BaSeF (space group Cmce), (201) surface plane
functional: r2SCAN+rVV10
surface formation energy: 0.6 J/m²